Computed values

We ran scalar-relativistic MP2 on a two-atom system of uncharged Kr and Hg in free space (collision: head-on, energy: CM frame, electronic state: lowest found) (remark: not checked against measurements) and found that its internuclear separation at closest approach for E = 1 eV is 2.570 Å, its internuclear separation at closest approach for E = 3 eV is 2.223 Å, its internuclear separation at closest approach for E = 10 eV is 1.845 Å, its internuclear separation at closest approach for E = 30 eV is 1.529 Å, its internuclear separation at closest approach for E = 100 eV is 1.216 Å and its internuclear separation at closest approach for E = 300 eV is 0.963 Å.
When an In atom (bonded to 6 O; 2.92 Å from the defect) at an O vacancy holding two H (charge +2; as one H on metal and a hydroxyl; the missing O was bonded to 4 In; nearest metals In at 2.1 Å, In at 2.2 Å, In at 2.7 Å, In at 3.1 Å and In at 3.5 Å) in amorphous In-Zn mixed oxide with a molar In-to-Zn ratio of 2:1 is calculated with DFT (r2SCAN) (remark: not checked against measurements; a learned potential made the glass; without the cell's charged background, about 0.2 eV higher per unit of positive charge; with the core hole its sign may differ), the initial-state In 1s core-level shift (CLS) from the mean In binding energy in the defect-free film is -0.03 eV and the initial-state ΔBE(In 1s) vs. the same atom without the defect is 0.14 eV.
We ran PBE0-D3(BJ)/SMD//B3LYP-D4 on Si–H bond cleavage by H2O in the SiH(GeH3)F–H cluster model of SiGe in aqueous solution (+3 explicit H2O, pure H2O, associative) (remark: this method missed its lab check) and found that its ΔG‡ at 25 °C (maximum rise in G from the reactants or any prior minimum) is 64.2 kJ mol⁻¹ and its base-10 logarithm of the per-bond Eyring rate (s⁻¹) in neat water at 25 °C is 1.5.
When tetragonal P42/nmc HfO2 with Sc substituting 18.8% of the cation sites and charge-compensating vacancies on 4.69% of the O sites (cell and ions relaxed to zero stress, single Hf26Sc6O61 SQS cell) is calculated with r2SCAN+rVV10 (remark: this method missed its lab check; the tetragonal cell is distorted, and is tetragonal only on average; nearer to cubic than to tetragonal), the mean static relative permittivity at constant strain is 23.6, the lowest principal static dielectric constant at constant strain is 21.8, the middle principal static relative permittivity at fixed strain is 23.3 and the largest principal static dielectric constant at fixed strain is 25.8.
We ran HSE06 on r2SCAN geometries on an O atom (bonded to 1 In, 1 Ga and 2 Zn; 2.70 Å from the defect) at interstitial H (charge -1; as H on metal; nearest metals Zn at 1.9 Å, In at 1.9 Å, Ga at 2.6 Å, In at 2.8 Å and Zn at 2.8 Å) in amorphous In-Ga-Zn oxide (In:Ga:Zn = 1:3:2) (remark: such values missed their lab check; a learned potential made the glass; usually not the lowest form at this charge; includes a lasting rearrangement of the glass) and found that its ¹⁷O C_Q is 1.30 MHz.
When gaseous SeH(vinyl) (name: hydrido(vinyl)selenium) is calculated with B2GP-PLYP-D3(BJ)//ωB97X-D3(BJ) (remark: not checked against measurements; the ion is at best metastable), the EA_adiab is -0.80 eV and the anion vertical detachment energy is 1.07 eV.
When the product complex that precedes separation into MoOClF3 and SiF(OSiH3)3 in the vapor-phase MoOF4 + SiCl(OSiH3)3 reaction (singlet; second reactant: a molecular model of a chloride; surface modeled: silica) is calculated with ωB97X-D3(BJ), the Mo-F bond length (bond that breaks during the reaction) is 2.46 Å, the Mayer bond order for the molybdenum–fluorine bond that undergoes cleavage in the reaction is 0.16, the Si-Cl bond length (bond that breaks during the reaction) is 4.11 Å, the Mayer bond order for the silicon–chlorine bond that undergoes cleavage in the reaction is 0.00, the Mo–Cl distance (bond formed in the reaction) is 2.27 Å and the molybdenum-chlorine bond order from Mayer analysis for the bond that the reaction forms is 1.11.
We ran PBEsol (partly with r2SCAN force constants) + T-matrix and Boltzmann transport on nitrogen vacancies in AlN (q = +3, defect density 1×10²⁰ cm⁻³, without phonon-carrier scattering) (remark: the same calculation in r2SCAN missed its lab check on dopants that give free carriers; the defect's scattering is probably a little low; a lower structure may have been missed; this charge state may not be the stable one) and found that its κ_L (⊥ c, 300 K) is 128 W m-1 K-1 and its lattice thermal conductivity along the c axis at 300 K is 121 W m-1 K-1.
When a N_i center in β-Ga2O3 (C2/m) (charge 0, spin 1/2, about C1 symmetry, nucleus: Ga with 3 O at 1.82 to 1.84 Å and 1 N at 1.89 Å, 1.89 Å from the atom with the most spin) is calculated with r2SCAN on HSE06 geometries, the C_Q(⁶⁹Ga) is -21.1 MHz and the site spin magnetisation (Voronoi-cell integration) is 0.005 electrons.
When gaseous C3F3 (name: trifluoropropargyl radical) is calculated with ωB97M-V//ωB97X-D3(BJ), the C 2p AO contribution to the excess-electron MO (optimized anion) is 59 %, the C 2s AO contribution to the excess-electron MO (optimized anion) is 22 %, the F 2p AO contribution to the excess-electron MO (optimized anion) is 13 %, the proportion of the added electron's orbital lying outside the occupied shells of the free atoms at the optimized anion geometry is 5 % and the √⟨r²⟩ of the excess-electron orbital at the anion's equilibrium structure is 1.6 Å.
When gaseous PHCl2 (name: dichlorophosphine) is calculated with ωB97M-V//ωB97X-D3(BJ), the energy change of the cation on relaxation from the neutral geometry is -0.56 eV.
When the reaction of H3O⁺(aq) with the SiO2 model cluster SiF3-OSi(OSiH3)3 that hydrolyzes the Si–O bond (3 extra explicit H2O, [etchant] = 1 M, associative pathway) is calculated with PBE0-D3(BJ)/SMD//B3LYP-D4 (remark: this method missed its lab check; probably too high, as the hydronium must stay beside the bond), the ΔG_RC relative to isolated reactants (T = 25 °C) is 37.7 kJ mol⁻¹, the ΔG of TS1 for Si-O bond formation at 25 °C with respect to the separate reactants is 57.7 kJ mol⁻¹, the ΔG of the first intermediate (adduct) vs. separated reactants at 25 °C is 47.6 kJ mol⁻¹, the ΔG of the second intermediate vs. separated reactants (adduct, 25 °C) is 55.6 kJ mol⁻¹, the Gibbs free energy change at 25 °C from the isolated reactants to the third transition state (transfer of hydrogen) is 60.2 kJ mol⁻¹ and the free energy of adduct intermediate IM3 with respect to the isolated reactants at 25 °C is 55.6 kJ mol⁻¹.
When a metal with a share of the trapped electrons at an O vacancy holding one H (charge -1; with two electrons trapped on metals) in a-In–Ga–Zn–O with cation ratio In:Ga:Zn = 2:1:2 is calculated with LAK on r2SCAN geometries (remark: such values missed their lab check; a learned potential made the glass; most sites may ionize in a larger cell; some sites aren't minima in HSE06; some sites include a lasting rearrangement of the glass; most sites are probably less stable than at charge +1), the gallium-71 quadrupolar coupling magnitude C_Q averaged across 5 sites where the atom is gallium is 24.4 MHz, the minimum magnitude of C_Q(⁷¹Ga) over 5 such Ga sites is 16.8 MHz, the largest absolute ⁷¹Ga NQCC (C_Q) across 5 sites where that atom is Ga is 29.7 MHz and the 1σ variability of the ⁷¹Ga QCC magnitude (C_Q) among 5 Ga sites is 5.5 MHz.
When a Zn atom (neighbours O at 1.92, 1.95 and 2.34 Å; H at 1.64 Å; nearest metal Zn at 2.64 Å; 1.64 Å from the defect) at interstitial H (charge -1; as H on metal; nearest metals Zn at 1.6 Å, Zn at 1.8 Å, Zn at 3.3 Å, Ga at 3.4 Å and Ga at 3.7 Å) in amorphous InGaZnO4 of low density (5.24 g/cm³) is calculated with LAK ΔSCF on r2SCAN geometries (remark: not checked against measurements; a learned potential made the glass; usually not the lowest form at this charge; without the cell's charged background, about 0.2 eV higher per unit of positive charge), the core-electron binding energy shift ΔCEBE of Zn 2p from the Zn mean in the defect-free film is 0.28 eV.
We ran PBEsol ΔSCF on r2SCAN+rVV10 geometries on a C atom (bonded to O and Mo, and to Ni and Al of the surface; one of 2 alike) of intact adsorbed Mo(CO)6 on bare NiAl(110) (coverage 1.08 per nm²) (remark: its lab check passed, but had no case like this; at best metastable, as a reacted form is lower) and found that its C 1s binding energy (referenced to the Fermi level, calibrated to one measured line) is 285.59 eV.
We ran transition-state theory on rev-vdW-DF2//r2SCAN+rVV10 on H2 adsorbed on amorphous TiO2 surface of 4.1 OH/nm² carrying the O-MoCl4* product of the MoCl5 step O-H* + MoCl5 → O-MoCl4* + HCl (1.46 nm² supercell, gas pressure 10 Pa) (remark: not checked against measurements; one patch of a glass that a learned potential made) and found that its common logarithm of the fraction of sites occupied by the intact molecule at equilibrium at 250 °C, disregarding reactions is -8.1.
When an ordered monolayer of the carboxylic acid C13H26O2 (R-COOH → RCOO* + ½ H2, R = dodecyl) on bare W(110) (4.04 molecules per nm², 2 per cell) is calculated with BEEF-vdW on rev-vdW-DF2 geometries (remark: this kind of calculation missed its lab check; such changes were mostly too negative), the work function shift relative to the uncoated surface is -1.97 eV.
When an In atom (bonded to 6 O at 2.09 to 2.39 Å) in amorphous In-Ga mixed oxide with a molar In-to-Ga ratio of 3:1 (undefected host, quenched structure no. 1) is calculated with r2SCAN with semicore states (remark: such values missed their lab check, which had only other elements; a learned potential made the glass), the quadrupole coupling constant C_Q of ¹¹⁵In is 332 MHz.
When HfCl4 adsorbed on a full inhibitor layer of (dimethylamino)trimethylsilane (bound by SiMe3(NMe2) → SiC4H12N* + CH3*; 0.9 per nm²) on bare amorphous Al2O3 substrate (slab cell with a surface area of 1.11 nm²) is calculated with transition-state theory on HSE06-D3(BJ)//r2SCAN+rVV10 (remark: not checked against measurements; one patch of a glass that a learned potential made; with estimated vibrations), the Arrhenius E_des for intact molecular desorption at 250 °C is 2.61 eV, the log10(k_des/s⁻¹) for molecular desorption at 150 °C is -12.5, the log10(k_des/s⁻¹) for molecular desorption at 250 °C is -6.5 and the log10(k_des/s⁻¹) for molecular desorption at 350 °C is -2.5.
We ran DFT (r2SCAN) on a B_i center in alpha-quartz SiO2 (P3_221) (charge +3, C2 symmetry, atom: the defect's B, with 4 O as neighbours) and found that its on-site force constant along the stiffest axis (all other atoms fixed) is 34.3 eV/Å², its self-force constant along the middle principal axis with the rest of the lattice frozen is 21.6 eV/Å² and its lowest eigenvalue of the single-atom Hessian (all other atoms frozen) is 20.3 eV/Å².
When an Al self-adatom on Al(111) with 25 at.% Ge in the outermost layer is calculated with transition-state theory on RPBE with r2SCAN+rVV10's prefactor (remark: not checked against measurements; the added element's arrangement is assumed), the adatom hop rate per path along the easy diffusion direction at 25 °C is 5.5e+10 s⁻¹ and the adatom hop rate per path along the easy diffusion direction at 100 °C is 1.3e+11 s⁻¹.
When GaSe (3 ML, AbbA BccB CaaC stacking) (site order: bottom to top, uppercase = anion) is calculated with rev-vdW-DF2 with spin-orbit coupling (remark: not checked against measurements), the computed energy gap is 1.13 eV.
We ran LAK + Boltzmann transport on hcp Ru(0001) dosed at random with H to 7.9 atoms/nm² and then annealed (mean of 2 realizations, slab cross-section 101 Å²) (remark: the same calculation in r2SCAN missed its lab check) and found that its 1 - p (0 for a specular surface) is 0.277 and its surface-scattering contribution to the resistivity–thickness product per surface, thick-film limit is 1.98 μΩ cm nm.
We ran scalar-relativistic LDA on a two-atom system of uncharged Fe and Co in free space (lowest electronic state found, relative to the separated-atom limit) (remark: not checked against measurements) and found that its pair potential V(r) at r = 2 Å is -4.197 eV.
We ran DFT (r2SCAN) on an O atom (bonded to 1 In and 2 Zn; to 1 In, 1 Ga and 2 Zn without the defect; 3.22 Å from the defect) at interstitial H (charge -1; as a hydroxyl; nearest metals Zn at 2.3 Å, Ga at 2.5 Å, Zn at 2.6 Å, In at 2.8 Å and Zn at 2.9 Å) in a-In–Ga–Zn–O with cation ratio In:Ga:Zn = 4:2:3 (remark: not checked against measurements; a learned potential made the glass; it may ionize in a larger cell; metals trap two of the electrons, and in HSE06 such forms are almost never as stable as charge +1; includes a lasting rearrangement of the glass; without the cell's charged background, about 0.2 eV higher per unit of positive charge; with the core hole its sign may differ) and found that its initial-state O 1s core-level shift (CLS) from the mean O binding energy in the defect-free film is -0.64 eV and its initial-state ΔBE(O 1s) vs. the same atom without the defect is -0.33 eV.
When gas-phase O⁺ formation via e⁻ + CdO → Cd + O⁺ + 2e⁻ is calculated with PBE0-D3(BJ)//ωB97X-D3(BJ) (remark: not checked against measurements; the neutral has a lower form), the thermochemical threshold at 0 K is 14.67 eV.
We ran scalar-relativistic CCSD(T) on a two-atom system of uncharged Ga and As in free space (lowest electronic state found, relative to the separated-atom limit) (remark: not checked against measurements) and found that its pair potential V(r) at r = 1.3 Å is 25.11 eV, its pair potential V(r) at r = 1.4 Å is 15.56 eV, its pair potential V(r) at r = 1.5 Å is 9.286 eV, its pair potential V(r) at r = 1.6 Å is 5.168 eV, its pair potential V(r) at r = 1.8 Å is 0.824 eV and its pair potential V(r) at r = 2 Å is -0.830 eV.
When the second transition state of F⁻ attack on the SiBN model cluster B(OH)2-NHSiH3 in aqueous solution (B–N cleavage pathway) (3 further explicit waters, etchant at 1 mol/L, associative path; at this point: H transfer) is calculated with B3LYP-D4/C-PCM, the boron–nitrogen separation along the bond to the leaving group is 1.587 Å and the magnitude of the imaginary vibrational frequency is 900 cm⁻¹.
When CaZn2 (P6_3/mmc) (cell and coordinates from the r²SCAN meta-GGA) is calculated with PBEsol + Boltzmann transport with a constant mean free path (remark: the same calculation in r2SCAN missed its lab check), the apparent carrier conc. n_Hall at 295 K (from magnitude of avg. R_H) is 2.72 ×10²² cm⁻³ and the μ_H(295 K) per nm of mean free path is 1.59 cm²/(V s).
When a B_Y center in YAG (Y3Al5O12) (Ia-3d) is calculated with DD-RSH-CAM, the d_min(B–O), q = 0 is 1.37 Å, the B displacement from the ideal lattice site, charge state 0 is 1.59 Å, the d_min(B–O), q = -2 is 1.40 Å and the B displacement from the ideal lattice site, charge state -2 is 1.61 Å.
We ran hybrid DFT (HSE06) on an O vacancy in a stack of amorphous Al2O3 between TaN(001) electrodes (7.1 Å from the electrode's outer plane at interface 1, in the amorphous Al2O3, at a site bonded to 3 Al, 8.0×10¹³ per cm²) (remark: one site in one model; unstable Bader basins) and found that its change in the electrode's Bader electron count caused by the defect is 0.00.
We ran r2SCAN-D4//ωB97X-D3(BJ) on dissociative electron ionisation of an isolated SiOFBr molecule giving neutral SiOF, Br⁺ and 2 outgoing electrons (remark: not checked against measurements) and found that its thermochemical threshold at 0 K is 15.45 eV.